First-principles data

crystal & case & method & remark & formation energy per atom with respect to bulk metal [eV] & cohesive energy per atom of the adsorbed cluster, including its bonding to the surface, vs. free atoms (positive = bound) [eV] \\
\hline
Mo_2 cluster supported on a MoTe$_{2}$ monolayer & lowest-energy structure found, unreacted with the surface & rev-vdW-DF2 & the same calculation in r2SCAN+rVV10 missed its lab check; rests on an intact structure that is metastable against reacting with the surface & 3.87 & 2.89 \\